diamond cubic elemental silicon [No. 227], substitutional Ce; r2SCAN with HSE06 band edges (remark: not converged with the cell's size; a charge may not be stable; not checked against measurements); zero phonon line (hole capture at charge 0): 0.66 eV
silicon carbodiimide nitride (Si$_{2}$CN$_{4}$) [No. 41], Ge substitutional on C; r2SCAN with HSE06 band edges; zero phonon line (electron capture at charge 0): 2.98 eV; relaxation energy (electron capture at charge 0): 1.63 eV; mean phonon energy (electron capture at charge 0): 66 meV; lower bound on the Huang Rhys factor (electron capture at charge 0): 24.9; classical barrier to nonradiative capture (electron capture at charge 0): 0.28 eV; emission width at 300 K (electron capture at charge 0): 0.83 eV
alpha-aluminum(III) oxide [No. 167], Ce substitutional on Al; HSE06 hybrid DFT (remark: not checked against measurements); zero phonon line (electron capture at charge +1): 4.27 eV; relaxation energy (electron capture at charge +1): 1.15 eV; mean phonon energy (electron capture at charge +1): 96 meV; lower bound on the Huang Rhys factor (electron capture at charge +1): 12.0; classical barrier to nonradiative capture (electron capture at charge +1): 2.11 eV; emission peak if radiative (electron capture at charge +1): 3.11 eV
rhombohedral barium metatitanate, Sr substitutional on Ti; HSE06 hybrid DFT; zero phonon line (electron capture at charge -1): 3.61 eV; relaxation energy (electron capture at charge -1): 1.46 eV; mean phonon energy (electron capture at charge -1): 53 meV; lower bound on the Huang Rhys factor (electron capture at charge -1): 27.4; classical barrier to nonradiative capture (electron capture at charge -1): 0.79 eV; emission peak if radiative (electron capture at charge -1): 2.14 eV